Simulation summary

Calculations on a 5-layer stack of WS2 in AbA CaC AcA CaC AcA stacking (atomic planes listed from the bottom, A/B/C for anions and a/b/c for cations) with optB86b-vdW (remark: not checked against measurements) yield a spacing between the facing atomic planes of layers 1 and 2 (from the bottom) of 3.068 Å, a spacing between the facing atomic planes of layers 2 and 3 (from the bottom) of 3.076 Å, a spacing between the facing atomic planes of layers 3 and 4 (from the bottom) of 3.076 Å and a spacing between the facing atomic planes of layers 4 and 5 (from the bottom) of 3.077 Å.

With r2SCAN+rVV10, we obtain for 4-layer MoS2 with AbA BcB AbA BcB stacking (atomic planes listed from the bottom, A/B/C for anions and a/b/c for cations) a spacing between the facing atomic planes of layers 1 and 2 (from the bottom) of 3.102 Å, a spacing between the facing atomic planes of layers 2 and 3 (from the bottom) of 3.094 Å and a spacing between the facing atomic planes of layers 3 and 4 (from the bottom) of 3.103 Å.

With rev-vdW-DF2, we obtain for AbA-BcB-CaC-AbA-BcB-CaC stacked 6-layer WSe2 (atomic planes listed from the bottom, A/B/C for anions and a/b/c for cations) (remark: not checked against measurements) a spacing between the facing atomic planes of layers 1 and 2 (from the bottom) of 3.184 Å, a spacing between the facing atomic planes of layers 2 and 3 (from the bottom) of 3.184 Å, a spacing between the facing atomic planes of layers 3 and 4 (from the bottom) of 3.186 Å, a spacing between the facing atomic planes of layers 4 and 5 (from the bottom) of 3.185 Å and a spacing between the facing atomic planes of layers 5 and 6 (from the bottom) of 3.184 Å.

Calculations on a 4-layer stack of BN in Ab Ca Ac Ca stacking (sites lettered from the bottom, anions in capitals) with r2SCAN+rVV10 yield a spacing between the facing atomic planes of layers 1 and 2 (from the bottom) of 3.275 Å, a spacing between the facing atomic planes of layers 2 and 3 (from the bottom) of 3.272 Å and a spacing between the facing atomic planes of layers 3 and 4 (from the bottom) of 3.286 Å.